Compound; Space group; Functional; Result
Hf2 Lu2 O7; #12; Boltzmann equation in the hybrid HSE06; "κC/(κP + κC) at 300 K (phonon BTE, HSE06) 5.64 %; max-to-min anisotropy ratio of the phonon thermal conductivity at 300 K from HSE06 BTE calculations 1.09; lowest directional lattice thermal conductivity at 300 K from the Boltzmann transport equation with HSE06 5.33 W/(m K); mean phonon Γ/ω (HSE06, 300 K) 3.1 %; mean phonon thermal conductivity at 300 K from Boltzmann transport with the HSE06 hybrid functional 5.51 W/(m K)"
B1 Ba1 Bi1 S4; #2; DFT (r2SCAN); formation energy -1.11 eV per atom